DFT results

PBEsol run on half-Heusler GeNiTi finished: average electron effective mass = 0.88 m0